DFT results

monoclinic ZnSnO3 [No. 12] (ε = +3% along [001], all other strain components zero) was studied in PW91, where its energy relative to the unstrained structure equals 5.557 meV per atom and its uniaxial tensile stress (negative in compression) equals 4.406 GPa.
WMoTe4 [P-6m2] (+3% biaxial strain in the (0001) plane) was studied in rev-vdW-DF2, where its energy relative to the unstrained structure equals 19.91 meV per atom and its avg. in-plane stress (+ = tension) equals 4.103 GPa.
monoclinic Pb6SSe2Te3 [No. 12] (biaxial ε∥ = +3.6%, (001) plane) was studied in GFN1-xTB (tight binding), where its energy relative to the unstrained structure equals 17.84 meV per atom and its avg. in-plane stress (+ = tension) equals 2.909 GPa.
monoclinic GaAlAsP [No. 6] (ε = -4.5% along [010], all other strain components zero) was studied in GFN1-xTB (tight binding), where its energy relative to the unstrained structure equals 18.50 meV per atom and its uniaxial tensile stress (negative in compression) equals -6.254 GPa.
Within rigid-ion Morse (force field), hexagonal Zn2Sc2O5 [No. 194] (-2.25% biaxial (11-20) strain at constant perpendicular cell length) is found to have an energy relative to the unstrained structure of 14.17 meV per atom and an avg. in-plane stress (+ = tension) of -8.595 GPa.
Within revPBE, a sheet of PbSnO2 (-1.5% uniaxial strain along a shortest lattice vector) is found to have an energy relative to the unstrained structure of -0.007 meV per atom and an in-plane uniaxial stress (+ tensile, − compressive) of 0.007 N/m.
rhombohedral Cu2Ti3TeP6O24 [No. 146] (biaxial ε∥ = +3%, (0001) plane) was studied in r²SCAN, where its energy relative to the unstrained structure equals 14.13 meV per atom and its avg. in-plane stress (+ = tension) equals 5.961 GPa.
wurtzite CdS [No. 186] ([0001] axis strained uniaxially by -2.4%) was studied in Stillinger-Weber (force field), where its energy relative to the unstrained structure equals 5.040 meV per atom and its uniaxial tensile stress (negative in compression) equals -2.706 GPa.
thortveitite (Sc2Si2O7) [No. 12] (biaxial ε∥ = +2%, (001) plane) was studied in rigid-ion Morse (force field), where its energy relative to the unstrained structure equals 6.377 meV per atom and its avg. in-plane stress (+ = tension) equals 4.254 GPa.
rhombohedral Al4C3 [R-3m] (+1% uniaxial strain along [0001]) was studied in PBE+D3(BJ), where its energy relative to the unstrained structure equals 1.410 meV per atom and its uniaxial tensile stress (negative in compression) equals 3.689 GPa.
Within PBE+D3(BJ), monoclinic SnPtS4 [No. 10] (biaxial ε∥ = +1%, (100) plane) is found to have an energy relative to the unstrained structure of 2.129 meV per atom and an avg. in-plane stress (+ = tension) of 1.691 GPa.
cubic ordered Al0.75In0.25P [No. 215] (+1% biaxial (001) strain at constant perpendicular cell length) was studied in GFN1-xTB (tight binding), where its energy relative to the unstrained structure equals 2.130 meV per atom and its avg. in-plane stress (+ = tension) equals 1.466 GPa.
Within MACE-MPA-0 (machine-learned potential), SnGe2 [C2/m] (+1% biaxial strain in the (001) plane) is found to have an energy relative to the unstrained structure of 1.287 meV per atom and an avg. in-plane stress (+ = tension) of 0.751 GPa.
Within PET-OMat-S (machine-learned potential), monoclinic IrRhCo2 [No. 8] ([010] axis strained uniaxially by -2%) is found to have an energy relative to the unstrained structure of 5.023 meV per atom and a uniaxial tensile stress (negative in compression) of -6.413 GPa.
Within PBEsol, tetragonal Ba2LaAg3O6 [No. 123] (biaxial ε∥ = +3%, (110) plane) is found to have an energy relative to the unstrained structure of 11.42 meV per atom and an avg. in-plane stress (+ = tension) of 3.568 GPa.
Si2GeSn [P3m1] (+1.5% uniaxial strain along [11-20]) was studied in GFN1-xTB (tight binding), where its energy relative to the unstrained structure equals 1.325 meV per atom and its uniaxial tensile stress (negative in compression) equals 1.137 GPa.
Within PET-OMat-S (machine-learned potential), ZrSiO4 [I41/amd] (-0.75% uniaxial strain along [001]) is found to have an energy relative to the unstrained structure of 0.690 meV per atom and a uniaxial tensile stress (negative in compression) of -2.648 GPa.
trigonal ordered ZnS0.5Se0.5 [No. 156] ([0001] axis strained uniaxially by -2.25%) was studied in Stillinger-Weber (force field), where its energy relative to the unstrained structure equals 3.798 meV per atom and its uniaxial tensile stress (negative in compression) equals -2.501 GPa.
tetragonal YAgTe2 [No. 113] ([110] axis strained uniaxially by +1%) was studied in MACE-MPA-0 (machine-learned potential), where its energy relative to the unstrained structure equals 0.554 meV per atom and its uniaxial tensile stress (negative in compression) equals 0.584 GPa.
orthorhombic Ag3AuCu2Sn2 [No. 38] (biaxial ε∥ = -1.5%, (001) plane) was studied in rSCAN (remark: doubtful), where its energy relative to the unstrained structure equals 1.985 meV per atom.
hexagonal CoCu [No. 194] (biaxial ε∥ = +0.5%, (0001) plane) was studied in MACE-MPA-0 (machine-learned potential), where its energy relative to the unstrained structure equals 0.748 meV per atom and its avg. in-plane stress (+ = tension) equals 2.067 GPa.
orthorhombic Ta2WGe6 [No. 21] ([100] axis strained uniaxially by -1.5%) was studied in MACE-MPA-0 (machine-learned potential), where its energy relative to the unstrained structure equals 3.238 meV per atom and its uniaxial tensile stress (negative in compression) equals -4.413 GPa.
Within CHGNet 0.3.0 (machine-learned potential), LaBiAl2O6 [I-42m] (+1.5% biaxial strain in the (001) plane) is found to have an energy relative to the unstrained structure of 3.871 meV per atom and an avg. in-plane stress (+ = tension) of 3.581 GPa.
Within PBE, a 2D slab of C (uniaxial strain of -3% parallel to the shortest primitive vector) is found to have an energy relative to the unstrained structure of 28.48 meV per atom and an in-plane uniaxial stress (+ tensile, − compressive) of -11.12 N/m.